Calculated properties

When Mn3Fe3Pt2Ni2 in P4mm (at 1.5 GPa) is calculated with r2SCAN meta-GGA, the magnetization M is 2.15 μ_B/atom.
We ran HSE06 hybrid DFT on CoB4O7 in Cmcm (AFM stacking of FM (001) layers) and found that its magnetization M is 0.00 μ_B/atom.
When Co3Pt4Cu5 in P3m1 (-1.5% [11-20] uniaxial strain) is calculated with DFT (PBEsol), the magnetization M is 0.47 μ_B/atom.
When MnPd4CuGa2 in P4/mmm is calculated with LDA+SOC, the magnetization M is 0.00 μ_B/atom.
When MnNi7 in Im-3m is calculated with AM05, the magnetization M is 0.90 μ_B/atom.
When TiPtNiCd in I-4m2 (with the lattice vectors of TiPtNiZn) is calculated with BEEF-vdW, the magnetization M is 0.00 μ_B/atom.
When Mn7LiCu4 in Pmm2 is calculated with DFT (PBEsol) (remark: doubtful), the magnetization M is 0.41 μ_B/atom.
We ran vdW-DF-C09 on Co4NiCu5 in P3m1 and found that its magnetization M is 0.67 μ_B/atom.
When Ba2MnB2O6 in C2/m (AFM stacking of FM (001) layers) is calculated with LDA+U, the magnetization M is 0.00 μ_B/atom.
We ran r²SCAN+SOC on TiTe3 in P4/mmm and found that its magnetization M is 0.49 μ_B/atom.
When VTe in Cmcm (+2% biaxial strain in the (001) plane, other dimensions held) is calculated with HSE12s, the magnetization M is 0.00 μ_B/atom.
When U2Pt2In in P4/mbm is calculated with DFT (PBEsol) (remark: not the ground state), the magnetization M is 0.67 μ_B/atom.